Relaxed structures from a DFT study of Cu on Al's site at the Al core of the 30° Shockley partial in AlP (F-43m)

They can include metastable forms and reference structures, such as a clean host or a free molecule. Learned potentials proposed many of the starting structures, and made any amorphous part.

The defect in the dipole's cell (Al287CuP288, charge -2), relaxed in r2SCAN:
576
Lattice="20.7067 -18.9869 0.9243 19.6401 18.9869 -0.847 0 0 15.4947" pbc="T T T"
P 12.068 9.075 -0.364
Al 27.754 9.91 -0.301
P 16.6 5.918 -0.2
P 23.332 5.922 -0.164
Al 18.841 6.705 -0.165
Al 25.561 6.719 -0.217
P 18.821 9.077 -0.183
P 25.531 9.089 -0.224
Al 14.319 9.861 -0.25
Al 21.061 9.87 -0.175
P 14.343 12.237 -0.229
Al 16.592 13.029 -0.155
Al 23.309 13.041 -0.17
P 21.17 2.758 -0.084
Al 16.654 3.544 -0.132
Al 23.398 3.55 -0.104
P 21.071 12.242 -0.144
P 16.651 15.401 -0.072
P 23.353 15.412 -0.096
Al 14.549 0.389 0.03
Al 21.298 0.388 0.034
Al 18.905 16.204 -0.045
P 12.33 -0.399 0.09
Al 28.116 0.42 0.059
Al 25.969 -2.756 0.236
Al 12.474 -2.759 0.253
P 28.299 -6.712 0.372
P 30.566 -3.472 0.38
Al 10.314 -5.884 0.451
Al 30.54 -5.863 0.463
P 10.256 -3.515 0.456
P 8.101 -6.72 0.578
Al 5.956 -2.768 0.695
Al 32.851 -2.711 0.753
P 6.129 -0.399 0.832
Al 3.917 0.399 0.912
P 39.778 -0.408 1.032
P 33.018 -0.389 1.056
Al 37.564 0.391 1.079
P 4.1 2.773 1.153
Al 6.376 3.54 1.223
P 6.422 5.922 1.319
Al 33.302 3.641 1.388
P 33.371 6 1.44
Al 8.686 6.672 1.491
Cu 31.129 0.653 1.635
P 10.999 2.697 1.606
P 31.134 2.875 1.602
P 13.21 5.901 1.647
Al 28.894 6.773 1.598
P 28.873 9.132 1.616
Al 10.942 9.888 1.551
Al 13.241 3.517 1.721
P 26.679 5.939 1.714
Al 15.455 6.694 1.724
P 15.449 9.072 1.699
Al 24.411 9.873 1.721
P 17.801 2.76 1.822
P 24.516 2.758 1.837
Al 20.033 3.546 1.838
Al 26.731 3.566 1.764
P 19.971 5.917 1.778
Al 22.205 6.708 1.77
P 22.178 9.078 1.758
Al 17.694 9.863 1.751
P 17.712 12.237 1.781
P 24.408 12.239 1.756
Al 19.956 13.033 1.801
P 20.011 15.405 1.879
Al 22.257 16.214 1.861
P 15.717 -0.4 1.969
P 22.443 -0.405 1.975
P 29.205 -0.368 2.049
Al 17.934 0.391 1.953
Al 24.669 0.387 1.953
P 18.09 -16.218 2.112
Al 20.324 -15.42 2.081
P 20.338 -3.557 2.098
Al 15.831 -2.766 2.108
Al 22.571 -2.773 2.108
Al 11.194 0.345 2.056
P 20.393 -13.044 2.16
Al 22.636 -12.256 2.172
Al 15.952 -12.221 2.211
P 15.953 -9.857 2.238
P 22.659 -9.881 2.199
Al 18.182 -9.077 2.196
Al 24.905 -9.101 2.243
P 18.16 -6.709 2.178
P 24.899 -6.725 2.217
Al 13.668 -5.924 2.245
Al 20.392 -5.926 2.166
P 13.614 -3.561 2.183
P 27.116 -3.56 2.202
Al 11.464 -9.071 2.349
Al 27.144 -5.93 2.285
Al 29.355 -2.7 2.255
P 29.41 -9.919 2.379
P 11.441 -6.708 2.361
P 31.665 -6.706 2.428
Al 6.997 -5.943 2.538
Al 9.225 -2.745 2.505
Al 33.923 -5.941 2.621
P 7.012 -3.59 2.616
P 33.969 -3.569 2.694
Al 36.233 -2.776 2.789
P 2.772 -0.396 2.842
Al 7.226 0.389 2.829
Al 0.553 0.398 2.9
Al 34.178 0.409 2.95
P 36.402 -0.404 2.987
P 9.307 -0.503 3.081
P 7.491 2.755 3.175
P 34.4 2.774 3.281
Al 32.239 6.759 3.384
Al 9.791 3.438 3.477
Al 30.005 3.676 3.467
P 9.811 5.848 3.46
P 29.996 6.026 3.533
P 12.065 9.069 3.511
Al 12.055 6.675 3.56
P 25.527 9.085 3.649
Al 14.314 9.861 3.624
Al 27.754 9.891 3.57
P 14.337 12.243 3.644
P 14.42 2.742 3.688
P 27.831 2.78 3.708
Al 16.654 3.541 3.741
P 16.599 5.913 3.674
P 23.328 5.92 3.707
Al 18.839 6.701 3.708
Al 25.555 6.719 3.652
P 18.819 9.073 3.69
Al 21.058 9.865 3.698
P 21.066 12.237 3.73
Al 16.588 13.03 3.717
Al 23.303 13.035 3.706
Al 27.941 0.402 3.833
P 21.167 2.756 3.784
Al 23.389 3.549 3.763
P 16.641 15.405 3.798
P 23.34 15.406 3.784
Al 18.895 16.206 3.824
P 19.087 -0.402 3.894
P 25.742 -0.413 3.933
Al 14.624 0.375 3.923
Al 21.304 0.387 3.891
P 21.431 -16.213 4.011
Al 23.686 -15.424 4.022
P 16.978 -3.561 4.041
Al 19.2 -2.77 4.021
P 12.433 -0.425 3.996
Al 16.981 -15.418 4.058
P 17.044 -13.041 4.134
P 23.752 -13.047 4.108
Al 19.278 -12.251 4.103
P 19.294 -9.877 4.131
Al 21.533 -9.092 4.132
P 21.517 -6.72 4.112
Al 17.03 -5.928 4.112
Al 23.759 -5.94 4.139
P 23.707 -3.568 4.068
Al 12.516 -2.785 4.143
Al 25.947 -2.777 4.1
Al 26.007 -12.27 4.175
P 26.033 -9.888 4.194
Al 14.825 -9.084 4.181
P 14.804 -6.721 4.166
P 28.293 -6.714 4.248
P 12.596 -9.871 4.259
Al 28.286 -9.104 4.294
Al 10.348 -5.976 4.349
Al 30.54 -5.89 4.338
P 30.554 -3.495 4.25
P 10.327 -3.632 4.392
P 8.108 -6.741 4.454
Al 5.936 -2.77 4.576
Al 32.828 -2.774 4.619
P 6.06 -0.396 4.749
Al 3.865 0.403 4.816
P 33.071 -0.397 4.927
P 39.739 -0.402 4.889
Al 37.517 0.399 4.937
P 4.087 2.776 5.039
Al 6.363 3.544 5.106
Al 31.037 0.638 5.195
Al 33.345 3.617 5.237
P 6.417 5.923 5.202
P 33.35 5.975 5.308
P 31.097 2.924 5.426
Al 8.683 6.671 5.364
Al 10.941 9.884 5.426
P 10.976 2.652 5.476
P 13.201 5.878 5.519
Al 28.878 6.77 5.48
P 28.871 9.121 5.494
Al 13.232 3.488 5.59
Al 26.708 3.57 5.63
P 26.666 5.938 5.588
Al 15.448 6.683 5.595
Al 22.206 6.703 5.645
P 15.444 9.062 5.569
P 22.174 9.071 5.632
Al 17.689 9.856 5.623
Al 24.407 9.861 5.597
P 24.398 12.224 5.63
P 17.813 2.759 5.693
P 24.498 2.758 5.711
Al 20.042 3.547 5.713
P 19.974 5.916 5.651
P 17.707 12.231 5.651
Al 19.949 13.027 5.673
P 19.995 15.4 5.748
Al 22.236 16.21 5.734
P 15.796 -0.412 5.843
P 29.082 -0.399 5.829
Al 17.99 0.393 5.829
Al 24.614 0.39 5.841
P 22.406 -0.412 5.854
Al 11.171 0.293 5.896
P 18.073 -16.215 5.986
Al 20.314 -15.419 5.955
P 20.386 -13.044 6.034
Al 22.631 -12.256 6.046
Al 20.385 -5.932 6.04
P 20.329 -3.563 5.973
Al 15.869 -2.779 5.982
Al 22.561 -2.779 5.984
Al 15.94 -12.237 6.081
P 15.942 -9.871 6.111
P 22.655 -9.88 6.073
Al 18.173 -9.086 6.069
Al 24.903 -9.101 6.122
P 18.153 -6.717 6.052
P 24.897 -6.723 6.094
Al 13.693 -5.956 6.118
P 13.665 -3.595 6.054
P 27.108 -3.553 6.078
Al 29.36 -2.758 6.133
Al 11.482 -9.139 6.222
P 11.487 -6.798 6.233
Al 27.144 -5.932 6.163
P 29.408 -9.921 6.254
P 31.665 -6.71 6.306
Al 6.989 -5.977 6.409
Al 9.22 -2.907 6.381
Al 33.919 -5.933 6.496
P 6.982 -3.623 6.492
P 33.954 -3.549 6.58
Al 36.228 -2.778 6.663
P 2.713 -0.4 6.719
Al 0.512 0.403 6.761
Al 7.094 0.386 6.756
P 36.365 -0.4 6.857
Al 34.149 0.429 6.958
P 9.197 -0.606 7.062
P 7.496 2.735 7.052
P 34.371 2.792 7.177
P 9.811 5.844 7.331
Al 32.241 6.735 7.277
Al 9.805 3.438 7.351
Al 29.982 3.64 7.41
P 29.997 5.994 7.394
Al 12.057 6.673 7.43
P 12.065 9.067 7.383
Al 27.749 9.879 7.447
P 16.603 5.915 7.545
Al 25.553 6.71 7.536
P 25.524 9.075 7.526
Al 14.314 9.859 7.493
P 14.337 12.24 7.51
P 14.434 2.745 7.554
P 27.806 2.781 7.573
Al 16.667 3.543 7.61
Al 23.393 3.548 7.65
P 23.326 5.917 7.586
Al 18.843 6.701 7.581
P 18.818 9.073 7.564
Al 21.057 9.863 7.573
P 21.06 12.233 7.603
Al 16.588 13.026 7.587
Al 23.296 13.028 7.579
Al 27.938 0.424 7.732
P 21.17 2.755 7.665
P 16.64 15.4 7.664
P 23.318 15.396 7.654
Al 18.89 16.204 7.695
P 12.506 -0.45 7.772
P 19.094 -0.404 7.792
P 25.739 -0.407 7.785
Al 14.675 0.381 7.754
Al 21.305 0.387 7.788
P 21.419 -16.21 7.884
Al 16.968 -15.415 7.936
Al 23.674 -15.417 7.902
P 16.988 -3.567 7.929
P 23.702 -3.566 7.942
Al 19.207 -2.772 7.904
P 17.033 -13.04 8.011
P 23.747 -13.042 7.984
Al 19.27 -12.251 7.977
P 19.288 -9.877 8.006
Al 21.527 -9.092 8.006
P 21.513 -6.72 7.987
Al 17.034 -5.934 7.994
Al 23.755 -5.938 8.016
Al 12.556 -2.816 7.992
Al 25.941 -2.772 7.983
Al 26.006 -12.277 8.06
P 26.033 -9.893 8.072
Al 14.825 -9.096 8.063
P 14.811 -6.733 8.053
P 28.293 -6.715 8.123
P 30.557 -3.488 8.132
P 12.6 -9.898 8.151
Al 28.285 -9.106 8.169
Al 10.371 -6.08 8.191
Al 30.54 -5.887 8.214
P 10.4 -3.762 8.196
P 8.107 -6.757 8.326
Al 5.905 -2.776 8.45
Al 32.829 -2.724 8.525
P 5.956 -0.405 8.653
Al 3.789 0.415 8.692
P 39.733 -0.405 8.754
Al 37.525 0.399 8.798
P 32.976 -0.358 8.87
P 4.082 2.778 8.912
Al 6.376 3.51 8.998
P 6.422 5.899 9.081
Al 33.305 3.618 9.156
P 33.35 5.977 9.205
Al 8.684 6.665 9.24
P 11.033 2.697 9.342
P 31.078 2.918 9.321
Al 10.941 9.884 9.299
P 9.264 -0.613 9.369
P 13.217 5.907 9.39
Al 28.886 6.758 9.354
P 15.449 9.073 9.441
P 28.875 9.112 9.365
Al 13.269 3.528 9.459
Al 26.731 3.557 9.541
P 19.974 5.917 9.527
P 26.675 5.927 9.466
Al 15.462 6.698 9.467
Al 22.208 6.705 9.523
P 22.177 9.075 9.507
Al 17.693 9.862 9.497
Al 24.411 9.867 9.472
P 17.706 12.235 9.525
P 24.406 12.233 9.5
Al 19.947 13.029 9.547
P 17.812 2.76 9.57
P 24.514 2.756 9.594
Al 20.042 3.547 9.591
P 19.988 15.4 9.622
Al 22.226 16.208 9.608
P 15.765 -0.405 9.727
P 22.429 -0.408 9.741
P 29 -0.424 9.653
Al 11.381 0.352 9.669
Al 17.971 0.393 9.715
Al 24.647 0.387 9.729
Al 20.305 -15.415 9.828
P 18.066 -16.215 9.855
P 20.381 -13.041 9.906
Al 22.626 -12.254 9.922
P 22.651 -9.88 9.947
Al 18.174 -9.084 9.949
P 18.155 -6.715 9.936
Al 20.387 -5.93 9.92
P 13.661 -3.587 9.938
P 20.333 -3.561 9.856
Al 15.866 -2.773 9.86
Al 22.566 -2.776 9.866
Al 31.059 0.646 9.94
Al 15.937 -12.236 9.967
P 15.942 -9.869 9.996
Al 24.9 -9.103 9.997
P 24.891 -6.727 9.967
Al 13.689 -5.951 9.996
Al 27.137 -5.938 10.038
P 27.093 -3.566 9.953
Al 29.333 -2.745 10.001
P 29.408 -9.925 10.127
Al 11.483 -9.137 10.111
P 11.484 -6.794 10.126
Al 9.257 -2.904 10.072
P 31.667 -6.708 10.178
Al 6.997 -5.959 10.278
P 7.01 -3.6 10.344
Al 33.926 -5.942 10.366
P 33.977 -3.566 10.442
Al 36.247 -2.783 10.539
Al 7.301 0.312 10.536
P 2.674 -0.404 10.595
Al 0.486 0.408 10.64
P 36.449 -0.415 10.729
Al 34.234 0.368 10.808
P 7.556 2.681 10.919
P 34.384 2.756 11.05
Al 9.837 3.44 11.229
P 9.821 5.847 11.201
Al 32.241 6.761 11.167
Al 30.039 3.682 11.312
P 29.997 6.032 11.285
Al 12.063 6.682 11.305
P 12.067 9.074 11.257
Al 27.756 9.89 11.317
P 14.429 2.756 11.432
P 16.604 5.919 11.42
Al 25.561 6.714 11.411
P 18.821 9.077 11.437
P 25.53 9.081 11.398
Al 14.318 9.861 11.368
Al 21.059 9.868 11.446
P 14.34 12.238 11.386
Al 23.301 13.037 11.449
P 21.173 2.756 11.541
P 27.863 2.759 11.461
Al 16.664 3.547 11.486
Al 23.399 3.546 11.528
P 23.332 5.917 11.46
Al 18.843 6.705 11.456
P 21.065 12.239 11.475
Al 16.59 13.028 11.466
P 16.645 15.4 11.549
P 23.337 15.405 11.516
Al 14.611 0.388 11.632
Al 27.983 0.374 11.641
Al 18.895 16.206 11.577
P 12.415 -0.42 11.674
P 19.087 -0.398 11.673
P 25.761 -0.407 11.687
Al 21.31 0.388 11.669
P 21.414 -16.207 11.754
Al 16.965 -15.422 11.813
Al 23.672 -15.415 11.774
P 16.978 -3.556 11.812
P 23.707 -3.565 11.821
Al 19.201 -2.767 11.783
P 17.038 -13.045 11.887
P 23.747 -13.04 11.856
Al 19.272 -12.252 11.854
Al 26.008 -12.277 11.93
P 19.291 -9.878 11.882
P 26.036 -9.891 11.943
Al 14.824 -9.079 11.944
Al 21.53 -9.091 11.883
P 14.803 -6.714 11.937
P 21.517 -6.719 11.863
Al 17.029 -5.924 11.872
Al 23.758 -5.936 11.892
Al 12.519 -2.787 11.855
Al 25.947 -2.77 11.865
P 12.598 -9.869 12.046
Al 28.288 -9.102 12.042
P 28.3 -6.709 11.995
Al 10.35 -5.978 12.048
P 10.334 -3.633 12.03
P 30.572 -3.466 11.993
Al 30.545 -5.87 12.085
P 8.111 -6.741 12.193
Al 5.93 -2.759 12.313
Al 32.87 -2.754 12.39
P 6.016 -0.389 12.43
Al 3.831 0.406 12.516
Al 31.139 0.646 12.55
P 39.755 -0.406 12.654
Al 37.547 0.397 12.699
P 33.211 -0.432 12.776
P 4.096 2.774 12.771
Al 6.395 3.497 12.847
P 6.428 5.891 12.939
Al 33.341 3.618 13.026
P 33.365 5.982 13.075
Al 8.687 6.665 13.109
P 11.028 2.71 13.226
P 31.133 2.907 13.225
Al 28.889 6.78 13.241
P 28.872 9.137 13.245
Al 10.94 9.89 13.172
P 9.12 -0.533 13.315
Al 13.259 3.532 13.339
P 13.218 5.911 13.265
P 26.682 5.93 13.339
Al 15.462 6.701 13.343
P 15.451 9.076 13.317
Al 24.411 9.871 13.343
P 17.804 2.762 13.445
Al 26.751 3.553 13.399
P 19.973 5.918 13.4
Al 22.207 6.707 13.394
P 22.178 9.076 13.379
Al 17.696 9.865 13.372
P 17.713 12.238 13.401
P 24.405 12.236 13.371
Al 19.956 13.034 13.421
P 24.527 2.758 13.467
Al 20.037 3.546 13.464
P 20.01 15.406 13.498
Al 22.256 16.213 13.479
P 15.713 -0.394 13.606
P 22.445 -0.403 13.621
P 29.211 -0.346 13.578
Al 11.219 0.346 13.579
Al 17.935 0.393 13.587
Al 24.673 0.389 13.622
P 18.074 -16.213 13.732
Al 20.31 -15.416 13.704
P 20.336 -3.556 13.73
Al 15.835 -2.761 13.736
Al 22.569 -2.771 13.741
P 20.389 -13.041 13.781
Al 22.632 -12.252 13.796
Al 15.947 -12.228 13.84
P 22.66 -9.876 13.82
Al 18.178 -9.079 13.823
P 18.157 -6.71 13.808
P 24.906 -6.715 13.839
Al 20.39 -5.926 13.793
P 13.618 -3.553 13.816
P 27.132 -3.539 13.823
P 15.948 -9.862 13.868
Al 24.908 -9.093 13.867
Al 13.668 -5.918 13.872
Al 27.153 -5.917 13.91
Al 29.381 -2.697 13.877
P 29.41 -9.925 13.998
Al 11.465 -9.069 13.987
P 11.444 -6.707 14.004
Al 9.204 -2.755 13.951
P 31.664 -6.704 14.052
Al 6.993 -5.95 14.147
Al 33.926 -5.949 14.244
P 7.003 -3.6 14.212
P 33.979 -3.584 14.329
Al 36.239 -2.778 14.42
Al 7.267 0.362 14.372
P 2.756 -0.398 14.469
Al 0.545 0.4 14.523
P 36.458 -0.411 14.625
Al 34.247 0.399 14.747
P 7.53 2.721 14.802
P 34.405 2.782 14.937
Al 32.24 6.771 15.025
Al 9.818 3.452 15.098
P 9.817 5.856 15.078
P 30.011 6.005 15.148
Al 30.052 3.638 15.206
Al 12.061 6.683 15.18
P 14.417 2.757 15.31
P 27.861 2.779 15.338
P 19.075 -0.399 15.532
P 21.431 -16.21 15.625
Al 23.687 -15.422 15.638
P 25.858 -0.388 15.554
Al 16.98 -15.414 15.691
P 23.754 -13.045 15.728
Al 19.281 -12.247 15.727
P 21.526 -6.713 15.734
Al 17.025 -5.921 15.74
P 16.968 -3.553 15.675
P 23.725 -3.555 15.689
Al 19.194 -2.767 15.65
P 17.051 -13.037 15.76
Al 26.012 -12.276 15.789
P 19.3 -9.873 15.754
P 26.037 -9.891 15.81
Al 14.823 -9.072 15.81
Al 21.537 -9.086 15.754
P 14.797 -6.707 15.799
Al 23.768 -5.928 15.761
P 12.592 -9.853 15.899
Al 28.288 -9.102 15.913
